DFT results

Q: What does DFT (r2SCAN) give for the La2IrO6 (10-1) surface (space group #14)?
A: The specific surface energy is 0.88 J/m².

Q: What does DFT (r2SCAN) give for the Ba4Ag3Mn2O4S4 (001) surface (space group #72)?
A: The specific surface energy is 0.57 J/m².